Computed values

HgO in F-43m by r2SCAN => theoretical band gap 0.00 eV; vs experimental value: HgO (Pnma): band gap 2.15 eV (300 K)